crystal; space group; system; method; remark; result
clean Ge(100)-p(2×2) with buckled dimers; -; "C atom (in C4H12NSi; bonded to 2 H, N and C; one of 2 alike) of the adsorbed product of the step SiH2(NEt2)2 → SiH2(NEt2)* + NEt2*, θ = 0.78 nm⁻²"; PBEsol ΔSCF on r²SCAN+rVV10 geometries; "not checked against measurements; the product may have lower forms"; C 1s core-level shift (CLS) vs. gas-phase BDEAS C bonded to 2 H, N and C -0.90 eV
reaction Al(EtCp)(CH3)2* → Al(EtCp)(CH3)* + CH3* on Al-terminated NiAl(100); -; -; r²SCAN+rVV10//rev-vdW-DF2; the same calculation in rev-vdW-DF2 missed its lab check; apparent activation barrier, referenced to the gas-phase reactant -2.46 eV
hafnium disilicide (HfSi2); No. 63; freestanding 0.73-nm-thick (001)-oriented thin film, 4 atomic layers thick, [100] transport direction, T = 300 K; PBEsol + non-self-consistent spin-orbit coupling on rescaled r²SCAN geometries; not checked against measurements; "conductance per unit width in the ballistic limit 4.06 G₀/nm; ballistic conductance per unit area 0.434 ×10¹⁵ S/m²; Sharvin conductance per unit area relative to the bulk value 1.18; bulk-normalized conductivity (CRTA, same τ as bulk) 0.902"
CsCl-type RuAl Σ3 (111)[1-10] symmetric tilt boundary with W replacing Ru; -; segregant areal density 6.49 nm^-2; r²SCAN + Landauer transport; "this method missed its lab check on pure metals' clean boundaries; may not be converged"; "impurity-induced excess boundary resistance (resistance × area) 1.22 fΩ m²; area-specific resistance 2.72 fΩ m²; mean reflection coefficient for electrons 79.1 %; Landauer G/A 0.2903 ×10¹⁵ S/m²"
gaseous AsH2(SH); -; name: (sulfanyl)arsine; binary-encounter-Bethe (BEB) theory on G0W0 levels//ωB97X-D3(BJ); not checked against measurements; "total ionization cross section at an incident electron energy of 70 eV 9.31 Å²; total ionization cross section at an incident electron energy of 100 eV 8.58 Å²; total ionization cross section at an incident electron energy of 200 eV 6.28 Å²; total ionization cross section at an incident electron energy of 500 eV 3.45 Å²; total ionization cross section at an incident electron energy of 1000 eV 2.04 Å²"
pristine platinum (111) substrate; -; O atom (bonded to Mo) of intact adsorbed MoO2Cl2, θ = 0.94 nm⁻²; PBEsol ΔSCF on r²SCAN+rVV10 geometries; "not checked against measurements; partly dissociated, with a bond stretched by over 18%"; BE(O 1s) + Φ(adsorbate-free surface) − BE(O 1s, O bonded to Mo in MoO2Cl2 gas) -2.94 eV
elemental silicon (Si); No. 227; decohesion at a (111) layer of arsenic atoms substituting for silicon, As coverage 3.9 atoms nm⁻² or 1 per 2 primitive 1×1 cells, no net cell charge, cleavage through a 2.36 Å interlayer gap; DFT (r2SCAN); -; "traction at a rigid opening displacement of 0.25 Å 13.6 GPa; traction at a rigid opening displacement of 0.45 Å 15.5 GPa; traction at a rigid opening displacement of 0.65 Å 14.0 GPa; traction at a rigid opening displacement of 0.9 Å 11.9 GPa; traction at a rigid opening displacement of 1.4 Å 8.21 GPa; traction at a rigid opening displacement of 2.2 Å 1.80 GPa"
AlN(0001) with NH2 on three in four of the top Al atoms and NH3 on the rest; -; one impact of a neutral 50 eV Ar atom, incident along the normal, on a line that passes 0.88 Å from H 0.5 Å above the top and 0.77 Å from H 0.3 Å above the top, slab at 0 K, at the moment of the greatest force on the projectile; r²SCAN+rVV10 on r²SCAN geometries; "not checked against measurements; one trajectory, not a mean"; E_pot relative to the resting slab plus the isolated projectile 13.49 eV
α-cristobalite SiO2(101) surface with a single-silanol density of 4.9 nm⁻²; -; "reaction O-VO(OiPr)2* → O-VO(OH)(OiPr)* + MeCH=CH2 (alkene elimination; following O-H* + VO(OiPr)3 → O-VO(OiPr)2* + iPrOH; the grafted V is bonded to one O of the surface), surface cell area 1.63 nm²"; r²SCAN+rVV10; -; "d(O–H) at the TS (bond formed) 1.78 angstrom; TS bond length of the O–C bond that is cleaved 2.71 angstrom; TS bond length of the C–H bond that is cleaved 1.16 angstrom; lower bound on the size of the imaginary frequency along the reaction coordinate at the TS 320 1/cm"
H2O2 adsorbed on chlorinated monoclinic HfO2(-111), with 2.3 terminal Cl and 6.9 bridging Cl per nm²; -; coverage 0.76 per nm², intact; rev-vdW-DF2//r²SCAN+rVV10; not checked against measurements; adsorption energy, negative when adsorption is favourable -0.38 eV
amorphous InGaZnO4 cooled from the melt at 270 K/ps; -; "Ga atom (bonded to 4 O and 1 H; to 4 O without the defect; 1.85 Å from the defect) at an O vacancy with one H 2.7 Å away (charge -1; as H on metal; the missing O was bonded to 1 In, 1 Ga and 1 Zn; the metals nearest to the vacant site are In at 1.3 Å, Ga at 1.6 Å, Zn at 2.7 Å, In at 3.1 Å and Ga at 3.4 Å)"; LAK on r²SCAN geometries; "such values missed their lab check; a learned potential made the glass; metals trap two of the electrons, and in HSE06 such forms are almost never as stable as charge +1"; gallium-71 quadrupolar coupling C_Q 16.3 MHz
P_Si–H complex near the Si(001)/Si4O5N2 interface; -; 7.7 Å from interface 1 on the Si side; HISS; "one site in one model; a metastable level in HSE06; its depth differs with its charge; the same calculation in HSE06 missed its lab check"; "thermodynamic charge-state transition energy (+2/+1) from the top of the silicon valence band 0.64 eV; thermodynamic charge-state transition energy (+1/0) from the top of the silicon valence band 0.31 eV"
reaction Al(CH3)2(Cp)* → Al(CH3)2* + (Cp)* on Al/Cu-terminated θ-CuAl2(101); -; -; r²SCAN+rVV10//rev-vdW-DF2; the same calculation in rev-vdW-DF2 missed its lab check; "forward activation barrier from the adsorbed reactant 0.34 eV; apparent activation barrier, referenced to the gas-phase reactant -1.11 eV"
amorphous phase of In-Ga-Zn-O with 3:1:1 cation stoichiometry; -; "O atom (bonded to 3 In and 1 Zn; 3.52 Å from the defect) at interstitial H (charge -1; as a hydroxyl; nearest metals Zn at 2.4 Å, In at 2.6 Å, Ga at 2.6 Å, In at 2.7 Å and In at 2.9 Å)"; DFT (r2SCAN); "not checked against measurements; a learned potential made the glass; metals trap two of the electrons, and in HSE06 such forms are almost never as stable as charge +1; includes a lasting rearrangement of the glass; without the cell's charged background, about 0.2 eV higher per unit of positive charge; with the core hole its sign may differ"; "initial-state O 1s core-level binding energy shift relative to the O average in the defect-free film -0.07 eV; initial-state chemical shift of the O 1s XPS binding energy from the same atom's defect-free value 0.14 eV"
amorphous Ga2O3; -; "O atom (bonded to 3 Ga; 3.99 Å from the defect) at an O vacancy (charge +2; the missing O was bonded to 3 Ga; nearest metals Ga at 1.9 Å, Ga at 2.1 Å, Ga at 2.4 Å, Ga at 3.5 Å and Ga at 3.5 Å)"; DFT (r2SCAN); "such values missed their lab check; a learned potential made the glass"; "¹⁷O QCC (C_Q) 4.76 MHz; quadrupolar asymmetry parameter ηQ 0.56"
hydroxylated monoclinic ZrO2(-111), with 4.5 bridging OH per nm²; -; reaction O-H* + Sn(NMe2)4 → O-Sn(NMe2)3* + HNMe2 (first ligand exchange), 1.33 nm² cell; HSE06-D3(BJ)//r²SCAN+rVV10; "r2SCAN+rVV10 missed its lab check on barriers; the path ends above the lowest product, and the step's own rise may be far lower"; effective barrier with desorption included (largest climb from any state to a later one along the reaction path) 0.41 eV